Calculated properties

When AlGaBAs3 (11-20) (#156) (d_slab = 7.7 Å) is calculated with HSE06@PBE, the calculated VBM–CBM gap is 1.44 eV.
When the neutral point defect V_Ge in scheelite-type hafnium germanate (periodic cell with 24 atoms) is calculated with GGA-PBE, the highest spin moment of any atom is 0.594 μ_B.
When the (001) surface plane of galena (lead sulphide) (d_slab = 15.1 Å) is calculated with HSE06@PBE, the VBM depth below vacuum is 4.74 eV. Experimentally, PbS (Fm-3m) has an ionisation energy of 5 eV (photoemission threshold).
We ran GGA-PBEsol on the point defect Ga_Mn in L12 MnNi3 (#221) (site fraction 1/8) and found that its lattice constant a is 3.508 Å, its average distance from the dopant site to its 12 nearest neighbors is 2.489 Å and its relative change in volume per atom is 0.312 %.
When Sn substituting for Ti (site 2 of 2) in ZrTiN2 (Cmmm) (25% Sn) is calculated with GGA-PBEsol, the DOS near E_F (about ±0.4 eV) is 0.326 states/eV per atom.
We ran GGA-PBEsol on WMo3 (Immm) and found that its DOS near E_F (about ±0.4 eV) is 0.594 states/eV per atom.
We ran GGA-PBEsol on Sc3In2N5 (#12) and found that its theoretical density is 6.134 g/cc, its average nearest-neighbor distance is 2.235 Å, its lattice constant a is 10.65 Å, its b lattice parameter is 3.222 Å, its unit cell dimension c is 7.834 Å and its β (conventional cell) is 119.0 °.
We ran GGA-PBE on InAlN2 (11-20) (#160) (d_slab = 9.9 Å) and found that its VBM depth below vacuum is 5.19 eV.